DFT results

Nb5CuB3 (Pmmn, orthorhombic)
functional: r2SCAN
density: 7.98 g/cm³
energy above competing phases: 52 meV/atom
cohesive energy: 6.61 eV/atom
states at Fermi level: 0.46 per eV per atom

Ga2HfTaN5 (Pmc21)
functional: r2SCAN
density: 8.59 g/cm³
energy above competing phases: 97 meV/atom
cohesive energy: 5.94 eV/atom

Mg3In2Si3O12 (Ia-3d)
functional: r2SCAN
density: 4.51 g/cm³
energy above competing phases: 109 meV/atom
cohesive energy: 5.56 eV/atom

MnGeO2(BO3) (P2_1/c, monoclinic)
functional: r2SCAN+U
density: 4.97 g/cm³
energy above competing phases: 22 meV/atom